DFT results

| Crystal | Space group | Case | Method | Result | experiment |
|---|---|---|---|---|---|
| Hf2AlTiC4 | Pmmm | - | DFT (LDA) | cell parameter a 3.156 angstrom; b lattice parameter 4.395 angstrom; c-axis lattice parameter 6.338 angstrom | - |
| rock-salt TiN | Fm-3m | C substituting for N, 1 in 16 | DFT-PBEsol | cell parameter a 4.211 angstrom; average distance from the impurity site to the 6 nearest atoms 2.091 angstrom; atomic volume change ΔΩ/Ω0 0.367 % | - |
| HfPt2Se3Te3 | P3m1 | La replacing Hf, 1 in every 4 substituted | PBE+D3(BJ) | cell parameter a 3.886 angstrom; c-axis lattice parameter 16.28 angstrom; average distance from the impurity site to the 6 nearest atoms 3.047 angstrom; atomic volume change ΔΩ/Ω0 1.515 % | - |
| ZrCl | R-3m | - | PBE+D3(BJ) | cell parameter a 3.402 angstrom; c-axis lattice parameter 26.54 angstrom; D_calc 4.743 g/cm3; ⟨dNN⟩ 2.624 angstrom; mean layer spacing 8.846 angstrom | a = 3.42 Å (rhombohedral) |